First-principles data

When a knocked-on nitrogen atom in silicon nitride (Si3N4) (β-Si3N4 structure, off the threefold axes, bonded to 3 Si, 182-atom cell at 0 K, kicked along [-0.28 -0.4 0.68 1], 27° from pointing at a bonded neighbour, on a line that passes 0.5 Å from the N atom 2.8 Å ahead, one trajectory after a recoil of 27.1 eV) is calculated with r2SCAN molecular dynamics, the instantaneous KE of the primary recoil (t = 2.33 fs) is 22.44 eV, the instantaneous KE of the primary recoil (t = 3.51 fs) is 16.42 eV, the instantaneous KE of the primary recoil (t = 5.44 fs) is 10.18 eV, the instantaneous KE of the primary recoil (t = 7.92 fs) is 11.85 eV, the instantaneous KE of the primary recoil (t = 11.44 fs) is 9.85 eV and the instantaneous KE of the primary recoil (t = 17.18 fs) is 7.03 eV.
We ran PBE0-D3(BJ)//ωB97X-D3(BJ) on the gas-phase dissociation CFClBrI → CClBrI + F (remark: not checked against measurements) and found that its bond cleavage energy at 0 K is 4.23 eV.
We ran HSE06 on t-ZrO2 (space group P42/nmc) with uncompensated vacancies on 3.12% of the O sublattice (stress-free, Zr32O62 cell) (remark: the same calculation in r2SCAN+rVV10 missed its lab check) and found that its mean static dielectric constant at fixed strain is 50.4, its lowest principal low-frequency permittivity at constant strain, electronic plus ionic is 18.6, its intermediate principal static dielectric constant at constant strain is 65.2 and its largest eigenvalue of the static dielectric tensor at fixed strain is 67.4.
When the formation of [Co(NCS)(H2O)5]⁺ from [Co(H2O)6]²⁺ and NCS⁻ with release of H2O in aqueous solution (ligand, in any protonation state: thiocyanate) is calculated with ωB97M-V/C-PCM//B3LYP-D4 with no outer waters (remark: the same calculation in ωB97M-V/SMD missed its lab check), the decadic logarithm of the complexation constant at 25 °C is 6.2.
We ran harmonic transition-state theory on RPBE//rev-vdW-DF2 on the reaction AlH3Cl* → AlH2Cl* + H* on Mo(110) (remark: the program warned about an electronic state; the barrier may be too low, as DFT didn't follow the whole path) and found that its log10 kb (s⁻¹ per site, unit coverages) at 300 °C is 4.0.
When the reaction Al(N(CH3)2)* → Al* + N(CH3)2* on Al-terminated θ-CuAl2(001) is calculated with rev-vdW-DF2 (remark: this method puts whole depositions too far uphill), the energy change of the surface reaction, each species adsorbed on its own is -0.05 eV.
When a gallium atom occupying a silicon lattice site in molybdenum disilicide (MoSi2) (space group #139) is calculated with r2SCAN (remark: not checked against measurements), the formation energy relative to the most stable Ga site in the extreme Mo-rich limit, where a native defect has zero formation energy is 0.00 eV, the formation energy relative to the most stable Ga site in the extreme Si-rich limit, where a native defect has zero formation energy is 0.90 eV and the defect formation energy relative to the lowest-energy Ga site, with chemical potentials halfway between their extremes is 0.00 eV.
We ran CCSD(T)//ωB97X-D3(BJ) on the gas-phase electron–IrCl(PF3) collision process yielding the Ir(PF3)⁺ fragment ion, a neutral Cl atom and 2 free electrons (remark: not checked against measurements) and found that its minimum energy thermochemically required for the reaction at 0 K is 11.62 eV.
We ran ωB97M-V/C-PCM//B3LYP-D4 on HCl attack on a Sc(OH)2(H2O)-NHSc(OH)2(H2O) cluster representing ScN with Sc–N bond rupture in aqueous medium (3 further explicit waters, etchant at 1 mol/L, its parts already together, a path on which the metal first binds the new group) (remark: this method missed its lab check; the metal has fewer neighbors than in many solids, so may react far more easily than its film; the metal may hold too few waters; ωB97M-V's barriers on metals are below measured ones; forms with a further bridge, which can be much lower, were left out) and found that its effective activation Gibbs energy at 25 °C (maximum rise above the lowest preceding minimum, reactants included) is 70.8 kJ/mol and its log10 of the pseudo-first-order Eyring rate constant per bond in s⁻¹ at 25 °C and 1 mol/L preassociated etchant is 0.4.
When the model's 22 N atoms bonded to five Ti in the electrode in a stack of TiN(001)/amorphous Al2O3/TiN(001) with an excess of 5.2 O atoms nm⁻² is calculated with PBEsol on r2SCAN geometries (remark: atoms' shifts narrowly missed their lab check; one small model of the interface; the stack has a lower, rebuilt form), the average initial-state shift of the nitrogen 1s binding energy with respect to its mean value inside the electrode is -0.77 eV, the minimum initial-state N 1s binding energy minus the mean value inside the electrode is -0.96 eV and the N 1s ΔBE (initial state, max) vs. the electrode-interior average is -0.61 eV.
When the reaction C2F5COF(g) + e⁻ → CF3CFCFO⁺(g) + F⁻(g) + e⁻ (parent molecule: pentafluoropropionyl fluoride) is calculated with r2SCAN-D4//ωB97X-D3(BJ) (remark: not checked against measurements), the minimum energy thermochemically required for the reaction at 0 K is 11.34 eV.
We ran RPBE on the Σ5 (430)/(100)[001] asymmetric tilt grain boundary in CsCl-type IrAl (remark: not checked against measurements) and found that its work of separation (W_sep) is 2.86 J/m^2.